Calculated properties

| crystal | symmetry | case | theory | remark | result |
|---|---|---|---|---|---|
| triclinic ordered CdNSe<sub>1.5</sub>S<sub>1.5</sub> | P1, #1 | - | r²SCAN+D3(BJ) | - | average volume per atom 19.6 Å3/atom |
| rhombohedral Al<sub>2</sub>CuRu | R3m, #160 | - | HSE | - | average DOS within approximately ±0.2 eV of the Fermi level 0.316 states/eV per atom |
| SnSi7 | Cm | - | r²SCAN | - | calculated min. direct gap 0.731 eV |
| cubic CoFeTiSi | F-43m, #216 | - | BEEF-vdW | - | ΔE<sub>f</sub> -0.64 eV/atom |
| rhombohedral Fe<sub>5</sub>Mn<sub>3</sub> | R32, #155 | - | MS-B86bl | doubtful: it relaxed to a cell whose proportions differ from the given one's by over 8% | magnetic moment 1.29 Bohr magnetons per atom |
| B19 PtTi | - | -1% equibiaxial strain in (001) | r²SCAN+SOC | - | average DOS within approximately ±0.2 eV of the Fermi level 0.811 states/eV per atom; ⟨v<sub>F</sub>⟩ 3.726 10⁵ m/s; elastic strain energy 4.017 meV atom⁻¹; average of the two in-plane principal stresses (tension taken as positive) -4.308 GPa |
| monoclinic Bi<sub>2</sub>CaS<sub>3</sub>O | Cm, #8 | - | HSE | - | average volume per atom 25.1 Å3/atom |
| trigonal Zn<sub>2</sub>AgPd<sub>2</sub>Ca | P-3m1, #164 | - | r²SCAN | - | ΔE<sub>f</sub> -0.45 eV/atom |